First-principles data

C8H16N2O8S2 (space group P-1, no. 2), [001] axis strained uniaxially by -1.5% by rVV10 (remark: doubtful: the cell isn't fully relaxed) -> mean electron effective mass 3.56 electron masses